{"formula": "a-Ga2O3", "case": "Ga atom (bonded to 5 O; 2.86 Å from the defect) at interstitial H (charge -1; as H on metal; nearest metals Ga at 1.6 Å, Ga at 2.8 Å, Ga at 2.9 Å, Ga at 3.0 Å and Ga at 3.2 Å)", "xc": "DFT-r2SCAN", "remark": "such values missed their lab check; a learned potential made the glass; usually not the lowest form at this charge", "⁷¹Ga quadrupolar coupling constant C_Q [MHz]": -11.3, "EFG asymmetry parameter η": 0.77}
{"formula": "aqueous [CeF5(OH)]³⁻", "case": "octahedral, doublet", "xc": "B3LYP-D4/C-PCM with no outer waters", "shortest bond distance d(Ce–F) [Å]": 2.333, "maximum Ce–F bond length [Å]": 2.342, "length of the Ce–O(H) bond [Å]": 2.411}
{"formula": "nickel silicide (NiSi2)", "sg": "Fm-3m, no. 225", "case": "isolated [110] nanowire with a diameter of 1.02 nm, made, 24 atoms/cell, cell formula Ni8Si16, 300 K, I ∥ wire axis", "xc": "PBEsol on rescaled r2SCAN geometries", "remark": "not checked against measurements", "ballistic conductance G with a rigid -0.2 eV shift of the Fermi level [G₀]": 6.10, "ballistic conductance G with a rigid -0.1 eV shift of the Fermi level [G₀]": 5.98, "ballistic conductance G with a rigid +0.1 eV shift of the Fermi level [G₀]": 6.74, "ballistic conductance G with a rigid +0.2 eV shift of the Fermi level [G₀]": 7.00}
{"formula": "the reaction SiN(CH3)2* + H* → HN(CH3)2* + Si* on Si-terminated C49-TiSi2(021) (axes a < c < b)", "xc": "r2SCAN+rVV10//rev-vdW-DF2", "remark": "the same calculation in rev-vdW-DF2 missed its lab check; the saddle is only one stage's, and another may be higher; DFT didn't follow the whole path", "barrier height from the separately adsorbed reactants [eV]": 1.47}
{"formula": "cyclo[CCCH2CH2CCCH2CH]* + O* → cyclo[CCCH2CH2CCCHCH]* + OH* on Ru(0001)", "xc": "harmonic transition-state theory on r2SCAN+rVV10//rev-vdW-DF2", "remark": "the same calculation in rev-vdW-DF2 missed its lab check on barriers", "log10(k_f/s⁻¹) at 200 °C, per site at unit coverages": -3.5, "log10(k_f/s⁻¹) at 300 °C, per site at unit coverages": -0.5, "log10(k_f/s⁻¹) at 400 °C, per site at unit coverages": 1.5, "base-10 logarithm of the per-site reverse rate constant in s⁻¹ at 300 °C and unit coverages": 3.0}
{"formula": "β-Si3N4", "case": "Ti-H pair (Ti_Si–H_i), charge +1, atom: Si with 4 N at 1.71 to 1.79 Å, 2.2 Å from the defect", "xc": "r2SCAN ΔSCF", "remark": "such values missed their lab check; the frozen core may make Si's shifts 10 to 20% too large", "Si 2p core-level shift relative to the perfect crystal [eV]": 0.82, "initial-state term of ΔE_B(Si 2p) (defective minus perfect crystal) [eV]": 0.83, "final-state term of the Si 2p CLS (referenced to the defect-free bulk) [eV]": -0.01}
{"formula": "gas-phase BCl(OH) fragmenting into B(OH) and atomic chlorine", "xc": "CCSD(T)//ωB97X-D3(BJ)", "remark": "not checked against measurements", "bond dissociation energy (BDE) at 0 K [eV]": 3.00}
{"formula": "indium gallium zinc oxide (InGaZnO4)", "sg": "P2/m, no. 10", "case": "F-Li pair (FO–LiZn), cation-ordered supercell, global-minimum configuration found per charge state", "xc": "HSEsol", "remark": "not checked against measurements", "relaxation volume for q = +2, E_F at the VBM [Å3]": 5.7, "trace of the relaxation volume tensor for q = +2, E_F at the CBM [Å3]": 13.0}
{"formula": "reaction Ta(Cp)* → Ta(cyclo[CCHCHCHCH])* + H* on Al-terminated Al3Ta(110)", "xc": "rev-vdW-DF2", "remark": "this method puts whole depositions too far uphill", "ΔE of reaction with adsorbates at infinite separation [eV]": 0.81}
{"formula": "ruthenium silicide (RuSi)", "sg": "Pm-3m, no. 221", "case": "O bound to the Si vacancy, O adjacent to 1 Si, including the cost of creating the vacancy, H2O as O source with H2 as by-product, elemental reservoir for the removed Si", "xc": "DFT-r2SCAN", "remark": "not checked against measurements", "solution energy without ZPE correction [eV]": 3.31, "solution energy E_sol including zero-point energy [eV]": 3.09}
{"formula": "H2O on clean W(110)", "case": "coverage 0.88 × 10¹⁴ cm⁻², molecular state", "xc": "rev-vdW-DF2", "minimum O-W distance between adsorbate O and surface W [Å]": 2.29}
{"formula": "bare Rh(111) surface", "case": "C atom (bonded to 3 F and C; C-F 1.34 to 1.35 Å, C-C 1.52 Å) of intact adsorbed hexafluoroacetylacetone (enol), adsorbed at a surface density of 1.01 × 10¹⁴ per cm²", "xc": "r2SCAN ΔSCF on r2SCAN+rVV10 geometries", "remark": "not checked against measurements", "core-level C 1s binding-energy shift (relative to C bonded to 3 F and C in gaseous Hhfac, 1.32, 1.34, 1.35 and 1.54 Å from its heavy neighbours, after adding the adsorbate-free surface's work function) [eV]": -2.53, "initial-state part of the C 1s shift (relative to C bonded to 3 F and C in gaseous Hhfac, 1.32, 1.34, 1.35 and 1.54 Å from its heavy neighbours, after adding the adsorbate-free surface's work function) [eV]": -0.29, "final-state (screening) part of the C 1s shift (relative to C bonded to 3 F and C in gaseous Hhfac, 1.32, 1.34, 1.35 and 1.54 Å from its heavy neighbours, after adding the adsorbate-free surface's work function) [eV]": -2.24}
{"formula": "c-BN", "case": "Al-vacancy pair (AlB–VB), minimum-energy geometry along the jump path", "xc": "DFT-r2SCAN", "remark": "a rival form or path lies close; not checked against measurements", "relaxation volume for q = -3, E_F at the VBM [Å3]": 11.9, "trace of the relaxation volume tensor for q = -3, E_F at the CBM [Å3]": 10.3}
{"formula": "one Rh atom on free-standing monolayer 1H-WS2 with one W vacancy", "xc": "rev-vdW-DF2 on r2SCAN+rVV10 geometries", "remark": "not checked against measurements; a trap on the path costs more to leave; leaving the opening costs more", "barrier to cross the sheet from its landing position [eV]": 0.03}
{"formula": "the 180° domain wall on (21-30) in wurtzite GaN", "case": "an IDB* with a kink every 2½ cells, whose step moves those kinks, at +5% biaxial strain across the polar axis", "xc": "DFT-r2SCAN", "remark": "not checked against measurements", "domain wall formation energy per unit area [mJ/m²]": 268.6, "energy barrier for domain-wall motion by one step, per unit area [mJ/m²]": 149.9, "polarization jump across the domain wall [μC/cm²]": 234.5}
{"formula": "otherwise H-covered Si(110)", "case": "reaction SiH3Cl(g) → SiH2Cl* + H* (dissociative adsorption) at two top atoms that surface each other across a trough (bare Si and bare Si), 1.25 nm² cell", "xc": "RPBE//r2SCAN+rVV10", "remark": "not checked against measurements", "E_ads before reaction (negative = bound) [eV]": 0.13, "reaction energy relative to the separated reactants [eV]": -1.82}